HSE06 gives the (001) surface of CdGa2GeO6 (space group C2/c) (film 5.2 angstroms in thickness) a valence band maximum below the vacuum level of 7.83 eV. SevenNet-l3i5 (machine-learned potential) gives the (110) surface of ThNiSi (space group I41md) (film 5.7 angstroms in thickness) a surface energy of 1.37 J/m2. HSE06 predicts that a substitutional boron impurity at the zinc site in ZnN₆ (space group P1) (1-in-4 replacement) has a calculated widest gap in the density of states around EF of 2.779 eV, a calculated E_LUMO − E_HOMO of 2.779 eV, a total spin magnetic moment of the cell of 1 μ_B and a largest on-site spin moment of 0.274 μ_B. r2SCAN gives a neutral V_Al center in TiCoAl2 (space group P4/mmm) (32-atom supercell) a density of states N(E) averaged over approximately EF ± 0.4 eV of 0.728 states/eV per atom. PBEsol predicts that a neutral Cr_In center in a sheet of InCrS3 (20-atom supercell) has a calculated widest gap in the density of states around EF of 0.235 eV and a calculated E_LUMO − E_HOMO of 0.235 eV. PBEsol gives Ge substituting for Si (next to 8 Nb and 2 Si) in TaNb4Si3 (space group C2/c) (1 in 12) a substitutional energy of 0.61 eV. MACE-MPA-0 (machine-learned potential) gives a Ca_Nb center in D022 NbPd3 (1 of 9 replaced) a substitutional energy of -0.03 eV. PBEsol predicts that a (100) surface slab of Hf4Se (roughly 8 Å in thickness, outermost Hf sites occupied by Zr) has a density of states N(E) averaged over approximately EF ± 0.2 eV of 1.179 states/eV per atom. SevenNet-l3i5 (machine-learned potential) gives a neutral V_Ir center (site 1 of 3) in Ir3PtGe4 (space group Pm) (32-atom supercell, referenced to the pure elements) a defect formation enthalpy ΔHf of 0.46 eV. r2SCAN predicts that Sc2BiS (space group C2/m) has a bulk modulus of 80 GPa. r2SCAN+rVV10 predicts that CsPbBiCl6 (space group P312) has a cell volume per atom of 37.4 Å³/atom. optB88-vdW gives a nanosheet of Sc3CF3 (space group R-3) (1 ML) a workfunction of 3.85 eV. PBEsol predicts that MgLa2Y (space group C2/m) (remark: doubtful: it relaxed to a cell whose proportions differ from the given one's by over 8%) has a formation energy of -0.03 eV/atom. AM05 predicts that Pb2CN2Cl2 (space group C2/m) has a calculated band gap of 2.40 eV. MS-PBEl predicts that In substituting for Ga in GaAl5 (space group P-3m1) (1 in 4) has a density of states N(E) averaged over approximately EF ± 0.4 eV of 0.414 states/eV per atom. r2SCAN gives a (10-10) surface slab of Mn3Ga (ca. 9 Å thick) (remark: not the ground state) a total magnetic moment per atom of 1.91 μB/atom.